[DFT-r2SCAN] AgTaF6 (space group No. 148): density = 6.21 g/cm^3, cohesive energy per atom = 4.96 eV per atom
[DFT-HSE06] LiInSn2Se4 (space group No. 12): theoretical electronic band gap = 0.16 eV
[r²SCAN+rVV10, from the Fermi surface] Y3Hg5 (space group No. 189): ⟨ω_p⟩ = 4.47 eV
[r²SCAN+rVV10] TlBaScBr6 (space group P-1): Brillouin figure (n⁷p²/ρv)_max = 898 10⁻⁹ m² s/kg, orientation-averaged dn/dp = 54.25 10⁻³ per GPa, maximum M_2 (longitudinal acoustic mode) = 133.8 10⁻¹⁵ s³/kg